{"formula": "an extra Cu atom in amorphous SiBCN with 8% H", "case": "charge +2, Fermi level at mid-gap, mean over cells' lowest sites", "xc": "PBEsol on r²SCAN geometries", "remark": "not checked against measurements; the glass is a bond-switching model; the guest binds to a flaw of the glass in some cells; an electronic state is unsure; the glass settled further in some cells; this method may prefer other sites", "E_sol (ref. bulk Cu) [eV]": 1.65, "solution energy (atomic Cu reference) [eV]": -2.43}
{"formula": "amorphous silicon oxycarbide with 9% C and no H (modelled as Si42C10O64)", "case": "one CH4 molecule, at one cell's lowest site, centred 3.15 Å from the nearest atom of the undisturbed glass, closest contact H to O 2.77 Å", "xc": "r²SCAN on r²SCAN+rVV10 geometries", "remark": "not checked against measurements; the glass is a bond-switching model", "ΔE_sol (free gas → dissolved state, negative if exothermic) [eV]": -0.10}
{"formula": "cubic nickel silicide Ni3Si", "sg": "Pm-3m, no. 221", "case": "F at a vacancy trap on the Ni sublattice, F neighboring 1 Si and 2 Ni, vacancy creation included, reference states: F2(g) for added F, elemental nickel for removed Ni", "xc": "RPBE on rescaled r²SCAN geometries", "remark": "not checked against measurements", "solution energy without ZPE correction [eV]": 1.23, "solution energy with zero-point vibrational energy (ZPVE) evaluated at the r2SCAN level [eV]": 1.25}
{"formula": "hexagonal tantalum nitride TaN", "sg": "P-6m2, no. 187", "case": "substitutional Si on the N site (Si_{N}), element-rich limits at μ_i = μ_i(pure element) or where a vacancy formation energy reaches zero, other compounds neglected", "xc": "optB86b-vdW on r²SCAN geometries", "remark": "not checked against measurements; may not be converged with the cell's size", "Si impurity formation energy in the Ta-rich limit, referenced to bulk Si [eV]": 3.40, "Si impurity formation energy in the N-rich limit, referenced to bulk Si [eV]": 6.07}
{"formula": "CuAl2", "sg": "I4/mcm", "case": "Au on Cu's site", "xc": "PBEsol on r²SCAN geometries", "remark": "not checked against measurements", "solution energy of Au relative to bulk Au and bulk Cu [eV]": -0.15}
{"formula": "hexagonal titanium aluminum carbide Ti2AlC", "sg": "P6_3/mmc, no. 194", "case": "B at a vacancy trap on the Al sublattice, B with 4 Al and 4 Ti neighbors, incl. vacancy formation, μ_B from α-rhombohedral B, μ_Al from pure Al", "xc": "RPBE on rescaled r²SCAN geometries", "remark": "not checked against measurements", "solution energy without ZPE correction [eV]": 2.35}
{"formula": "amorphous Al2O3", "case": "one He atom, at one cell's lowest site, centred 2.54 Å from the nearest atom of the undisturbed glass, closest contact He to O 2.58 Å", "xc": "r²SCAN+rVV10", "remark": "not checked against measurements; a learned potential made the glass", "ΔE_sol (free gas → dissolved state, negative if exothermic) [eV]": 0.11, "solution-energy zero-point correction ΔE_ZPE [eV]": 0.05}
{"formula": "TiAlN2", "sg": "I41/amd", "case": "Au on Ti's site, an ordered alloy", "xc": "PBEsol on r²SCAN geometries", "remark": "not checked against measurements", "solution energy of Au relative to bulk Au and bulk Ti [eV]": 8.27}